Task: estimate the DFT (PBEsol) result for Al<sub>4</sub>C<sub>2</sub>SSe in I-4, #82 (+5.4% shear deformation between [100] and [001]) (remark: doubtful).
Answer: static permittivity 11.4